Compound	Case	Method	Remark	ΔE_seg (bulk Ru substitutional reference, negative = exothermic segregation) [eV]
Ni atom at the [1-100]-axis symmetric tilt grain boundary on the (11-23) plane of hcp Ru	solute swapped for a Ru atom 0.6 Å from the plane of the boundary, one per 0.83 nm² of boundary area	r2SCAN	this method missed its lab check	-0.34